1. orthorhombic Tl3LuInAlCl18 (#18): r2SCAN+rVV10 magnetic moment per atom 0.00 μB per atom
2. zinc-blende ZnS (#216): r2SCAN+rVV10 magnetic moment per atom 0.00 μB per atom
3. tetragonal CsPr3Ru4Ir4Sn2Si6 (#115): DFT (r2SCAN) (remark: 4f moments left out) magnetic moment per atom 0.00 μB per atom
4. monoclinic CuMgZnTe3 (#12): r2SCAN+rVV10 (remark: the magnetic order is undecided) magnetic moment per atom 0.05 μB per atom
5. trigonal CaGaAlSi (#156): DFT (r2SCAN) magnetic moment per atom 0.00 μB per atom
6. PrMo6S8 (R-3): DFT (r2SCAN) (remark: 4f moments left out) magnetic moment per atom 0.00 μB per atom
7. orthorhombic TlSc3O5 (#63): DFT (r2SCAN) magnetic moment per atom 0.00 μB per atom
8. tetragonal Y3Rh2 (#127): DFT (PBEsol) magnetic moment per atom 0.00 μB per atom
9. orthorhombic Cs2LiCuTe2 (#72): r2SCAN+rVV10 magnetic moment per atom 0.00 μB per atom
10. DyZnAsO (R-3m): r2SCANh (remark: 4f moments left out) magnetic moment per atom 0.00 μB per atom
11. hexagonal CsLuSc2Zr2N6 (#194): DFT (r2SCAN) magnetic moment per atom 0.00 μB per atom
12. UTaC2 (R-3m): DFT (r2SCAN) magnetic moment per atom 0.00 μB per atom
13. tetragonal CoSc5S4 (#87): DFT (r2SCAN) magnetic moment per atom 0.00 μB per atom
14. orthorhombic CsZr12Si12Sb8Te4 (#69): r2SCAN+rVV10 magnetic moment per atom 0.00 μB per atom
15. Cu5V12O30 (P-1): r2SCAN+U (remark: the magnetic order is undecided) magnetic moment per atom 0.15 μB per atom
16. triclinic CuAlCOCl4 (#2): r2SCAN+rVV10 magnetic moment per atom 0.00 μB per atom
17. ScZr3C4 (R-3m): DFT (r2SCAN) magnetic moment per atom 0.00 μB per atom
18. cubic AgMg26Se26At (#216): HSEsol magnetic moment per atom 0.00 μB per atom
19. orthorhombic LiAl7As6S2 (#55): r2SCAN+rVV10 magnetic moment per atom 0.00 μB per atom
20. Ba3PdAu2Al9 (P4/nmm): DFT (r2SCAN) magnetic moment per atom 0.00 μB per atom
21. tetragonal V4Si4As3Te (#99): DFT (r2SCAN) magnetic moment per atom 0.00 μB per atom
22. hexagonal aluminum monotelluride (#194): r2SCAN+rVV10 magnetic moment per atom 0.00 μB per atom
23. tetragonal SrCu2Ge2 (#139): DFT (r2SCAN) magnetic moment per atom 0.00 μB per atom
24. trigonal BaBiMn3AlO7 (#159): r2SCAN+U magnetic moment per atom 0.00 μB per atom
25. monoclinic Hf2Ti9AsO24 (#3): DFT (r2SCAN) magnetic moment per atom 0.00 μB per atom
26. monoclinic Co4AsP3 (#11): DFT (r2SCAN) magnetic moment per atom 0.15 μB per atom
27. tetragonal Rh2ZnB2 (#139): revTPSS magnetic moment per atom 0.00 μB per atom
28. CdS2 (P21/c): r2SCAN+rVV10 magnetic moment per atom 0.00 μB per atom
29. monoclinic Ti4V2Ga2Ge4C3 (#15): DFT (r2SCAN) magnetic moment per atom 0.00 μB per atom
30. trigonal Tb6Zr6N11 (#162): DFT (r2SCAN) (remark: 4f moments left out) magnetic moment per atom 0.00 μB per atom
31. KNi3SbO6 (C2/m): r2SCAN+U (remark: the magnetic order is undecided) magnetic moment per atom 0.18 μB per atom
32. tetragonal Ni3GeSi5 (#129): DFT (r2SCAN) magnetic moment per atom 0.00 μB per atom